Task: estimate the PBEsol+DMFT result for VMnCoPt (space group Pmmm).
Answer: calculated E_gap 0.00 eV

Q: What does PBEsol0 give for hexagonal SiSe2 (space group P6322)?
A: The calculated E_gap is 1.82 eV.
In experiments on SiSe2 (phase not stated), the band gap is 2.4 eV.

Task: estimate the HSE06+D3(BJ) result for monoclinic ZrTaSn2S8 (space group P2/m) (+2.4% biaxial strain parallel to (100), zero out-of-plane strain).
Answer: calculated E_gap 0.00 eV

Q: What does PBE0-1/3 give for rhombohedral SrPtBr6 (space group R-3) (in the SrNiBr6 lattice)?
A: The calculated E_gap is 3.78 eV.